Simulation summary

formula	case	method	remark	result
Si DB backed by three O atoms near the Si(001)/SiO2 interface	3.1 Å into the amorphous SiO2 from interface 1, total charge 0, reaction: Si• + H2 → Si-H + H	r²SCAN	one path at one site in one model; an end point may not be fully relaxed; the same calculation in HSE06 missed its lab check	ΔE‡ (forward) 0.45 eV
a Si dangling bond (backed by three O) near the interface of SiO2 on the polar faces of 4H-SiC	4.6 Å into the amorphous SiO2 from interface 1, the Si face, (0001), of 4H-SiC against SiO2, total charge 0, reaction: Si• + H2O → Si-OH + H	HSE06	one path at one site in one model; a higher saddle may be missing; not checked against measurements	ΔE‡ (forward) 0.66 eV; E_TS − E_FS 1.11 eV